Simulation summary

| Crystal | Symmetry | Case | Functional | Remark | Result |
|---|---|---|---|---|---|
| Cu1 Hg2 In1 S4 | #8 | (100) biaxial strain, ε = -1.2% | r2SCAN | - | volume 23.2 Å³/atom |
| Hf2PdAs4 | P-4m2 | +0.75% shear strain between [110] and [001] | PBEsol | - | density of states within about 0.2 eV of the Fermi level 0.333 states/eV per atom; energy relative to the unstrained cell 0.205 meV/atom; shear stress 0.487 GPa |
| Ga2 S2 Te1 | #166 | (0001) biaxial strain, ε = -2% | HSE06+D3(BJ) | - | density of states within about 0.2 eV of the Fermi level 0.175 states/eV per atom |
| Au2 Ga1 Mg2 | #71 | - | BLYP | doubtful: it relaxed to a cell whose proportions differ from the given one's by over 8% | density of states within about 0.2 eV of the Fermi level 0.317 states/eV per atom |
| Ge4 Sc1 Ti1 Zr4 | #83 | - | r²SCAN+SOC | - | density of states within about 0.2 eV of the Fermi level 0.848 states/eV per atom |
| TaMnSe5 | P21/m | spins ferromagnetic | HSE06 | - | magnetic moment 0.56 μB/atom |
| Al3 Ca3 Nb1 O14 Sn2 | #150 | - | revTPSS | - | formation energy -2.57 eV/atom |
| As2 Au1 Na5 | #166 | - | HSE06 | - | volume 23.5 Å³/atom |